Calculated properties

Q: What does DFT (r2SCAN) give for La2IrCu (space group Amm2)?
A: The modulus of rigidity is 18.5 GPa, the Young's modulus of elasticity is 51.1 GPa, the lateral contraction ratio ν is 0.38, the density ρ is 9.09 g/cm3, the hydrostatic bulk modulus is 72.5 GPa and the universal anisotropy is 0.57.

Q: What does DFT (r2SCAN) give for SrNiPdGa2 (space group I-4m2, tetragonal)?
A: The modulus of rigidity is 17.3 GPa, the Young's modulus of elasticity is 47.9 GPa, the lateral contraction ratio ν is 0.38, the density ρ is 6.78 g/cm3, the hydrostatic bulk modulus is 67.4 GPa and the universal anisotropy is 3.0.

Q: What does DFT (r2SCAN) give for Fe6Ga5 (space group C2/m, monoclinic)?
A: The modulus of rigidity is 66.1 GPa, the Young's modulus of elasticity is 171 GPa, the lateral contraction ratio ν is 0.29, the density ρ is 7.84 g/cm3, the hydrostatic bulk modulus is 135 GPa and the universal anisotropy is 0.15.

Q: What does DFT (r2SCAN) give for PtAu6In (space group Amm2, orthorhombic)?
A: The modulus of rigidity is 24.3 GPa, the Young's modulus of elasticity is 69.1 GPa, the lateral contraction ratio ν is 0.42, the density ρ is 17.6 g/cm3, the hydrostatic bulk modulus is 152 GPa and the universal anisotropy is 0.69.